Simulation summary

Within r²SCAN, Nb substituting for W (next to 5 S and 1 Te) in a sheet of W2S3Te (1 in 12) is found to have a substitutional energy of -0.94 eV.
Within HSE06, Ga substituting for Si (site 2 of 2) in Co6Hf2ZrSi6 in Fmmm (1 in 18) is found to have a substitutional energy of 1.30 eV.
A cadmium dopant on a zinc site in ZnCu6 in No. 148 (1 in 4) was studied in PBEsol, where its substitutional energy equals 0.69 eV.
Within LDA, Ag substituting for Au in BaAuZn2Ge in I4mm (1 in 5) (remark: doubtful: it includes the strain energy of another functional's geometry) is found to have a substitutional energy of 0.78 eV.
Within PBEsol, Ag substituting for Au in ZrAu in P4/mmm (1 in 16) is found to have a substitutional energy of 0.87 eV.
A tin dopant on an indium site in InIr2U2 in No. 127 (1 in 6) was studied in PET-OMat-S (machine-learned potential), where its substitutional energy equals -0.40 eV.
A bismuth dopant on a silicon site in Cu2LaGeSi in No. 107 (1 in 5) was studied in HSE06, where its substitutional energy equals 0.50 eV.
Within r²SCAN+rVV10+SOC, an arsenic dopant on a titanium site in alpha-AuTi (1 in 16) (remark: doubtful: it includes the strain energy of another functional's geometry) is found to have a substitutional energy of 1.06 eV.
An arsenic dopant on a carbon site (site 2 of 7) in Sn2Si6C7Ge in No. 8 (1 in 14) was studied in PBEsol (remark: doubtful: the cell isn't fully relaxed), where its substitutional energy equals 2.71 eV.
A fluorine dopant on an oxygen site (site 1 of 3) in Al4CaSrO8 in No. 44 (1 in 24) was studied in optPBE-vdW (remark: doubtful: it includes the strain energy of another functional's geometry), where its substitutional energy equals 2.40 eV.
Within r²SCAN, Ti substituting for Sc (site 2 of 2) in Sc2Ga2AlN5 in R3m (1 in 8) is found to have a substitutional energy of 1.19 eV.
A selenium dopant on a chlorine site in TlSnCl3 (thallium tin trichloride) in No. 161 (1 in 18) was studied in PBEsol, where its substitutional energy equals 1.90 eV.
Within PBEsol, a nitrogen dopant on an oxygen site (site 4 of 8) in Zn3Cd2Mg3O8 in No. 8 (1 in 16) is found to have a substitutional energy of 5.59 eV.
Within r²SCAN, K substituting for Sr in Ba2SrTaO6 in P21/c (1 in 4) is found to have a substitutional energy of 5.25 eV.
A magnesium dopant on a calcium site in In9LaCa2 in No. 123 (1 in 4) was studied in HSE06, where its substitutional energy equals 1.31 eV.
Within MACE-MPA-0 (machine-learned potential), Mn substituting for V (site 2 of 3) in V7Ir in I4/mmm (1 in 28) is found to have a substitutional energy of -0.38 eV.
Within rVV10, Pb substituting for Al in AlBiS2 in C2/m (1 in 8) (remark: doubtful: it includes the strain energy of another functional's geometry) is found to have a substitutional energy of 3.22 eV.
Within SevenNet-0 (machine-learned potential), a germanium dopant on an aluminum site (site 1 of 2) in Al2InP3 in No. 146 (1 in 16) is found to have a substitutional energy of 1.16 eV.
A bismuth dopant on a molybdenum site in MoBaO3 in No. 194 (1 in 8) was studied in PBEsol, where its substitutional energy equals 3.07 eV.
Within PBEsol, a cadmium dopant on a silver site in ZnAgCaSi2 in No. 119 (1 in 5) is found to have a substitutional energy of 0.53 eV.
Within vdW-DF-cx, Ag substituting for Al in γ-TiAl in P4/mmm (1 in 16) (remark: doubtful: it includes the strain energy of another functional's geometry) is found to have a substitutional energy of 0.77 eV.
A tellurium dopant on a sulfur site (site 2 of 6) in Cd7S6Se in No. 160 (1 in 18) was studied in GAM (remark: doubtful: it includes the strain energy of another functional's geometry), where its substitutional energy equals 0.63 eV.
Within r²SCAN, an arsenic dopant on a nitrogen site (site 1 of 3) in AlGa3N3P in No. 6 (1 in 12) is found to have a substitutional energy of 2.20 eV.
A lead dopant on a phosphorus site in ZrP2S6 in No. 84 (1 in 8) was studied in BLYP (remark: doubtful: it includes the strain energy of another functional's geometry), where its substitutional energy equals 1.95 eV.
Within LDA, a cadmium dopant on a calcium site (site 3 of 3) in 5H-AlCaSi in No. 187 (1 in 15) (remark: doubtful: it includes the strain energy of another functional's geometry) is found to have a substitutional energy of 2.42 eV.
A phosphorus dopant on a selenium site (site 2 of 2) in ordered In2S1.5Se1.5 in No. 5 (1 in 9) was studied in PBEsol, where its substitutional energy equals 1.87 eV.
Within r²SCAN+D3(BJ), an oxygen dopant on a sulfur site in GaAg2CaS4 in No. 121 (1 in 16) (remark: doubtful: it includes the strain energy of another functional's geometry) is found to have a substitutional energy of -0.96 eV.
Within optB88-vdW, a copper dopant on a zinc site (site 1 of 2) in Zn2HgS3 in No. 160 (1 in 8) (remark: doubtful: it includes the strain energy of another functional's geometry) is found to have a substitutional energy of 1.76 eV.
A platinum dopant on an indium site in thortveitite-type indium germanate (1 in 6) was studied in r²SCAN+rVV10, where its substitutional energy equals 5.02 eV.
A manganese dopant on a vanadium site (site 2 of 3) in V2Se3 in No. 8 (1 in 12) was studied in MACE-MPA-0 (machine-learned potential), where its substitutional energy equals 0.10 eV.
A manganese dopant on a silicon site (site 1 of 3) in Fe11Si5 in No. 221 (1 in 10) was studied in PET-OMat-S (machine-learned potential), where its substitutional energy equals 0.71 eV.
An indium dopant on an aluminum site (4-fold site) in Al4PtCa in No. 11 (1 in 16) was studied in r²SCAN, where its substitutional energy equals 0.66 eV.